Formula	Symmetry	Functional	Remark	Mixing energy relative to CdTiAlGa and LiTiAlGa in the Pmm2 structure [meV per atom]
LiCd₃Ti₄Al₄Ga₄	Fmm2, #42	r²SCAN-L	doubtful: it includes the strain energy of another functional's geometry	1.719